According to optB88-vdW//rev-vdW-DF2, the formation of Hhfac* and HCOO* from hfac* and HCOOH* on Ir(100) (Hhfac: hexafluoroacetylacetone (enol), hfac: hexafluoroacetylacetonate) (remark: not checked against measurements) has a reaction energy (each species adsorbed separately) of -0.67 eV. At the r²SCAN+rVV10//rev-vdW-DF2 level, the CH3CH2OH* → CH3CH2O* + H* step on the (111) facet of Rh precovered with 1.3 hfac per nm² (1.57 nm² cell, hfac: hexafluoroacetylacetonate) (remark: not checked against measurements; the slab's lower magnetic state isn't used) shows a reaction energy (each species adsorbed separately) of -0.03 eV.